[r2SCAN ΔSCF on r2SCAN+rVV10 geometries] hydroxylated hexagonal La2O3(0001), with 10.0 OH per nm², surface O atom (bonded to H and 2 La, and to Hf of the adsorbate; 0.1 Å above the adsorbate-free surface's top heavy atom) beside intact adsorbed HfCl4, coverage 0.83 per nm² (remark: its lab check passed, but had no case like this; one of several forms of this termination; the surface is metastable, as it has a lower form; the substrate's O line converged slowly; a bond of the surface opens): O 1s initial-state shift vs. the substrate line = 1.76 eV